{"formula": "the gas-phase reaction B(NEt2)3 → B(NEt2)2 + NEt2", "xc": "ωB97M-V//PBE0-D3(BJ)", "remark": "not checked against measurements", "BDE at 298 K [kJ/mol]": 459.0, "free energy change ΔG for the reaction at 298 K, 1 bar [kJ/mol]": 390, "free energy change ΔG for the reaction at 500 K, 1 bar [kJ/mol]": 341, "free energy change ΔG for the reaction at 700 K, 1 bar [kJ/mol]": 292}